Simulation summary

crystal  symmetry  experimental value  method  result
MoAl3O6  Ia-3, No. 206  -  r2SCAN+U  magnetic moment 0.00 μB/atom
Li2C2O4·8H2O  P-1, No. 2  -  HSE06  calculated least direct gap 5.34 eV
Zr6Si  I4/mcm, No. 140  -  r²SCAN  density 6.22 g/cm³; energy above competing phases 77 meV/atom; cohesive energy 5.82 eV/atom; states at Fermi level 0.90 per eV per atom
cadmium telluride  Im-3, No. 204  CdTe (F-43m): formation enthalpy -92.5 kJ/mol, or -0.479 eV/atom (single crystal, 298 K)  r2SCAN+rVV10  formation energy 0.03 eV/atom